{"compound": "weberite-type Gd3NbO7", "space_group": "No. 20", "system": "neutral O-site vacancy (V_O), 8c site (0.2, 0.38, 0.48), under O-rich conditions", "method": "DFT (r2SCAN)", "defect formation enthalpy ΔHf [eV]": 5.7}
{"compound": "low-temperature orthorhombic CuLa2O4", "system": "neutral Cu-site vacancy (V_Cu), Cu-rich conditions", "method": "DFT (r2SCAN)", "defect formation enthalpy ΔHf [eV]": 1.4}
{"compound": "Ba7O24SrTi8", "space_group": "No. 107", "system": "neutral Ti-site vacancy (V_Ti), 8c site (0.25, 0.25, 0.88), under Ti-rich conditions", "method": "DFT (r2SCAN)", "defect formation enthalpy ΔHf [eV]": 13.4}
{"compound": "B4VY", "space_group": "No. 55", "system": "neutral B-site vacancy (v_B), B-rich environment, lattice site 4h, frac. coords 0.21 0.81 0.5", "method": "DFT (r2SCAN)", "defect formation enthalpy ΔHf [eV]": 3.0}
{"compound": "Mn5Si3-type Si3Zr5", "system": "neutral Zr-site vacancy (V_Zr), Wyckoff position 4d (1/3, 2/3, 0), Zr-rich conditions", "method": "DFT (r2SCAN)", "defect formation enthalpy ΔHf [eV]": 2.9}
{"compound": "B6CaO10", "space_group": "No. 14", "system": "neutral O-site vacancy (V_O), Wyckoff 4e, x = 0.37, y = 0.64, z = 0.4, oxygen-rich growth conditions", "method": "DFT (r2SCAN)", "defect formation enthalpy ΔHf [eV]": 5.8}
{"compound": "AgInTe4Zn2", "space_group": "No. 121", "system": "neutral Te-site vacancy (V_Te), Te-rich conditions", "method": "r²SCAN+rVV10", "defect formation enthalpy ΔHf [eV]": 2.4}
{"compound": "Sr2Co2O5", "space_group": "Ima2", "system": "neutral O vacancy, site 8c at 0.0 0.75 0.25, O-rich", "method": "r²SCAN+U", "defect formation enthalpy ΔHf [eV]": 1.0}
{"compound": "CaPdRhY", "space_group": "No. 216", "system": "neutral Pd-site vacancy (V_Pd), Pd-rich conditions", "method": "DFT (r2SCAN)", "defect formation enthalpy ΔHf [eV]": 1.4}
{"compound": "MnF4", "space_group": "I41/a", "system": "neutral F vacancy, site 16f at 0.03 0.36 0.8, F-rich", "method": "r²SCAN+U", "defect formation enthalpy ΔHf [eV]": 1.7}
{"compound": "Al14Ca13", "space_group": "No. 12", "system": "neutral Al-site vacancy (V_Al), 8j, frac. coords. 0.16 0.37 0.58, μ_Al at the Al-rich limit", "method": "DFT (r2SCAN)", "defect formation enthalpy ΔHf [eV]": 1.0}
{"compound": "CuGeInS4", "space_group": "No. 82", "system": "neutral Ge-site vacancy (V_Ge), Ge-rich conditions", "method": "DFT (r2SCAN)", "defect formation enthalpy ΔHf [eV]": 2.9}
{"compound": "Ca2Ge", "space_group": "No. 62", "system": "neutral Ca-site vacancy (V_Ca), 4c site (0.15, 0.25, 0.58), under Ca-rich conditions", "method": "DFT (r2SCAN)", "defect formation enthalpy ΔHf [eV]": 2.3}
{"compound": "spinel GeMg2O4", "system": "neutral Mg-site vacancy (V_Mg), Mg-rich conditions", "method": "DFT (r2SCAN)", "defect formation enthalpy ΔHf [eV]": 9.5}
{"compound": "BaGa4O7", "space_group": "No. 176", "system": "neutral O-site vacancy (V_O), 2a site (0, 0, 0.25), O-rich conditions", "method": "DFT (r2SCAN)", "defect formation enthalpy ΔHf [eV]": 4.8}
{"compound": "3R-CuO2Y", "system": "neutral Cu-site vacancy (V_Cu), Cu-rich conditions", "method": "DFT (r2SCAN)", "defect formation enthalpy ΔHf [eV]": 1.6}
{"compound": "Nb4O11Sr", "space_group": "No. 182", "system": "neutral Sr-site vacancy (V_Sr), Sr-rich conditions", "method": "DFT (r2SCAN)", "defect formation enthalpy ΔHf [eV]": 10.7}
{"compound": "SbTe", "space_group": "No. 164", "system": "neutral Te-site vacancy (V_Te), Wyckoff position 2d (1/3, 2/3, 0.06), Te-rich conditions", "method": "r²SCAN+rVV10", "defect formation enthalpy ΔHf [eV]": 1.6}
{"compound": "B2La3N4", "space_group": "No. 71", "system": "neutral N-site vacancy (V_N), N-rich conditions", "method": "DFT (r2SCAN)", "defect formation enthalpy ΔHf [eV]": 3.2}
{"compound": "Ag2AlGaTe4", "space_group": "No. 82", "system": "neutral Ag-site vacancy (V_Ag), 2c site (0, 0.5, 0.25), under Ag-rich conditions", "method": "r²SCAN+rVV10", "defect formation enthalpy ΔHf [eV]": 0.5}
{"compound": "B2Ir5Sc2V", "space_group": "No. 127", "system": "neutral B-site vacancy (v_B), B-rich conditions", "method": "DFT (r2SCAN)", "defect formation enthalpy ΔHf [eV]": 0.4}
{"compound": "zircon-type O4ScV", "space_group": "No. 141", "system": "neutral vanadium-site vacancy (v_V), V-rich conditions", "method": "DFT (r2SCAN)", "defect formation enthalpy ΔHf [eV]": 13.5}
{"compound": "La4Si7", "space_group": "C2/m", "system": "neutral La vacancy, site 8j at 0.14 0.25 0.37, La-rich", "method": "DFT (r2SCAN)", "defect formation enthalpy ΔHf [eV]": 3.5}
{"compound": "O10SrV4", "space_group": "No. 2", "system": "neutral Sr-site vacancy (v_Sr), Sr-rich conditions", "method": "r²SCAN+U", "defect formation enthalpy ΔHf [eV]": 7.7}